DFT results

LAK + Landauer transport predicts that O at the Σ17 (530)[001] symmetric tilt grain boundary in bcc Mo (interstitial, 1.15 solute atoms per nm²) (remark: the same calculation in r2SCAN missed its lab check on pure metals' clean boundaries; may not be converged) has an excess specific resistance relative to the clean boundary of -0.010 fΩ m², a RA of 0.926 fΩ m², a 1 − T̄ (T̄ = mean electron transmission probability) of 51.7 % and an areal Landauer conductance of 0.5580 ×10¹⁵ S/m².
PBEsol + Landauer transport gives interstitial H at the Σ7 (321)[-111] symmetric tilt grain boundary in CsCl-type RuAl (1.0 solute atoms per nm²) (remark: the same calculation in r2SCAN missed its lab check on pure metals' clean boundaries; may not be converged) an excess specific resistance relative to the clean boundary of 0.13 fΩ m², a RA of 1.20 fΩ m², a 1 − T̄ (T̄ = mean electron transmission probability) of 62.1 % and an areal Landauer conductance of 0.5180 ×10¹⁵ S/m².
r2SCAN + Landauer transport gives scandium at a Σ5 coincidence-site-lattice symmetric tilt boundary in fcc Ir, (210) plane and [001] tilt axis (substituting for Ir, 1.21 solute atoms per nm²) (remark: this method missed its lab check on pure metals' clean boundaries; may not be converged) an excess specific resistance relative to the clean boundary of 0.070 fΩ m², a RA of 0.525 fΩ m², a 1 − T̄ (T̄ = mean electron transmission probability) of 51.9 % and an areal Landauer conductance of 0.9874 ×10¹⁵ S/m².
PBEsol + Landauer transport gives interstitial C at the Σ7 (321)[-111] symmetric tilt grain boundary in CsCl-type NiAl (1.09 solute atoms per nm²) (remark: the same calculation in r2SCAN missed its lab check on pure metals' clean boundaries; may not be converged) an excess specific resistance relative to the clean boundary of 0.141 fΩ m², a RA of 0.850 fΩ m², a 1 − T̄ (T̄ = mean electron transmission probability) of 47.1 % and an areal Landauer conductance of 0.5542 ×10¹⁵ S/m².
PBEsol + Landauer transport predicts that an C atom in an interstitial site of the asymmetric 70° (10 -6 -4 1)/(8 -6 -2 -9) GB in hcp Ru (site ranked 2 of 94 from the most stable by a learned potential, 0.99 solute atoms per nm²) (remark: the same calculation in r2SCAN missed its lab check on pure metals' clean boundaries) has an excess specific resistance relative to the clean boundary of -0.039 fΩ m², a RA of 0.724 fΩ m², a mean probability of electron backscattering into the (10 -6 -4 1) grain for incidence from that grain of 50.2 %, a mean probability of electron backscattering into the (8 -6 -2 -9) grain for incidence from that grain of 56.2 % and an areal Landauer conductance of 0.7349 ×10¹⁵ S/m².
LAK + Landauer transport gives H segregated to the Σ11 (113)[1-10] symmetric tilt GB in face-centred cubic Cu (interstitial, 3.14 solute atoms per nm²) (remark: the same calculation in r2SCAN missed its lab check on pure metals' clean boundaries) an excess specific resistance relative to the clean boundary of 0.0679 fΩ m², a RA of 0.135 fΩ m², a 1 − T̄ (T̄ = mean electron transmission probability) of 13.2 % and an areal Landauer conductance of 0.9824 ×10¹⁵ S/m².
LAK + Landauer transport gives hydrogen at a Σ5 coincidence-site-lattice symmetric tilt boundary in fcc Rh, (310) plane and [001] tilt axis (interstitial, 1.09 solute atoms per nm²) (remark: the same calculation in r2SCAN missed its lab check on pure metals' clean boundaries; may not be converged) an excess specific resistance relative to the clean boundary of 0.006 fΩ m², a RA of 0.509 fΩ m², a 1 − T̄ (T̄ = mean electron transmission probability) of 54.8 % and an areal Landauer conductance of 1.076 ×10¹⁵ S/m².
LAK + Landauer transport gives interstitial O at the asymmetric 52.2° grain boundary (3 -4 0)/(2 -11 10) (Σ75) in bcc W (site ranked 61 of 117 from the most stable by a learned potential, 0.66 solute atoms per nm²) (remark: the same calculation in r2SCAN missed its lab check on pure metals' clean boundaries) an excess specific resistance relative to the clean boundary of -0.052 fΩ m², a RA of 1.95 fΩ m², a mean probability of electron backscattering into the (3 -4 0) grain for incidence from that grain of 58.2 %, a mean probability of electron backscattering into the (2 -11 10) grain for incidence from that grain of 57.9 % and an areal Landauer conductance of 0.2972 ×10¹⁵ S/m².